Fr2NaInF6 in Fm-3m; r2SCAN meta-GGA (remark: without LO-TO splitting); highest optical phonon frequency at Γ: 464 cm^-1
ZrTi2Ni3Si3 in P3m1, (0001) in-plane biaxial strain of +1.5%; LC-ωPBE; calculated minimum direct energy gap: 5.618 eV
LaRu2SiAs in I4mm, -0.5% biaxial strain in the (001) plane; optB88-vdW; volume: 18.5 Å³/atom
Al2S2Se in Cc, with the lattice vectors of Ga2S2Se; HISS+SOC; calculated minimum direct energy gap: 4.564 eV
BaBSe3 in P1; mBEEF; me*: 0.98 m0
Al3NP2 in P63mc; DFT (PBEsol); bulk modulus: 103 GPa
BaGe2O5 (barium digermanate) in C2/c; SevenNet-0 (machine-learned potential); formation energy per atom: -2.01 eV per atom
HfZr2TiO8 in I-42m, (001) in-plane biaxial strain of +1%; HSEsol; calculated E_gap: 5.15 eV
YSi2NbO8 in I-4m2; DFT (PBEsol); harmonic mean of the directional hole effective masses: 2.407 m0; Hill-averaged shear modulus GH: 94.61 GPa; E_Hill: 246.5 GPa; C11: 387.5 GPa; C12: 60.27 GPa
TiPtS3Se in P3m1, (0001) in-plane biaxial strain of -1.6%; r²SCAN+D3(BJ); energy difference ΔE with respect to the unstrained lattice: 5.778 meV atom⁻¹; half-trace of the in-plane stress tensor (compression negative): -2.953 GPa
NbMoSi2C4 in P3m1, P = 4 GPa; PET-OMAD-S (machine-learned potential) (remark: without LO-TO splitting); highest optical phonon frequency at Γ: 776 cm^-1
ZnSe (zinc(II) selenide) in R3m, (0001) in-plane biaxial strain of -2%; PET-OMat-S (machine-learned potential); energy difference ΔE with respect to the unstrained lattice: 7.321 meV atom⁻¹; half-trace of the in-plane stress tensor (compression negative): -2.528 GPa
Ta2W2Se6TeS in Cm; r²SCAN+rVV10 (remark: doubtful: it includes the strain energy of another functional's geometry); formation energy per atom: -0.73 eV per atom
Mg2ZnN2 in I4/mmm; PET-OMat-S (machine-learned potential); κl,avg (300 K): 9.368 W m-1 K-1; κL perpendicular to c at 300 K: 9.251 W m-1 K-1; lattice contribution to the c-axis thermal conductivity at 300 K: 9.601 W m-1 K-1; average κL at 300 K (isotopically pure): 9.749 W m-1 K-1
CaYGe2 in Amm2; PET-OMAD-S (machine-learned potential) (remark: without LO-TO splitting); highest optical phonon frequency at Γ: 220 cm^-1
La5LiS8 in I-4; r2SCAN meta-GGA (remark: without LO-TO splitting); highest optical phonon frequency at Γ: 289 cm^-1
ZrVBr6 in P-31m, P = 3 GPa; SevenNet-l3i5+D3(BJ) (machine-learned potential); Γ-point frequency of the computational cell's topmost phonon branch: 291.9 cm^-1
Hf2GaC in R-3m; DFT (PBEsol); elastic Debye temperature θD: 382.1 K
Ta3In in P4/mmm; WC; density of states within about 0.2 eV of the Fermi energy: 0.563 states/eV per atom; mean magnitude of the group velocity on the Fermi surface: 3.567 10⁵ m/s
Mn in R-3m; HSE06 hybrid DFT (remark: without LO-TO splitting); highest optical phonon frequency at Γ: 277 cm^-1
Ga3P2Sb in I-4m2, (001) in-plane biaxial strain of +1.6%; r2SCAN meta-GGA; κl,avg (300 K): 26.18 W m-1 K-1; κL perpendicular to c at 300 K: 30.00 W m-1 K-1; average κL at 300 K (isotopically pure): 27.07 W m-1 K-1
Ge3SSe2 in C2/c; r2SCAN meta-GGA; formation energy per atom: -0.14 eV per atom
NbHfTaC3 in Imm2; DFT (PBEsol); electrical resistivity at 300 K: 17.6 μΩ·cm
LuBiO3 in R-3; SCAN0; calculated E_gap: 4.65 eV
Ge2ZnS2Te in P3m1, with the lattice vectors of Ge2SnS2Te; r2SCAN meta-GGA; lowest Γ-point phonon frequency excluding acoustic modes (imaginary reported as negative): 33.15 cm^-1
YZrN2 in R-3m; DFT (PBEsol); bulk modulus: 220 GPa
CuIn3P2S2 in P-4m2; SevenNet-l3i5 (machine-learned potential); bulk modulus: 64 GPa
Sn3Ge3Se4Te2 in Cm; r2SCAN meta-GGA; formation energy per atom: -0.23 eV per atom
CuAl2-type iron digermanide, under uniaxial strain of -2.4% in the [001] direction; HSE06 hybrid DFT (remark: doubtful); lowest Γ-point phonon frequency excluding acoustic modes (imaginary reported as negative): 131.8 cm^-1
TaCoSi in F-43m; PET-OMat-S (machine-learned potential); volume: 14.9 Å³/atom
ScRhPt2 in P4/mmm, under uniaxial strain of -1% in the [100] direction; HSE06 hybrid DFT; lowest Γ-point phonon frequency excluding acoustic modes (imaginary reported as negative): 121.1 cm^-1
InAl3Se4 in P63mc; HSE06+D3(BJ); C13: 12.94 GPa; C33: 46.44 GPa; C44: 11.95 GPa; Poisson's ratio (Voigt–Reuss–Hill average): 0.252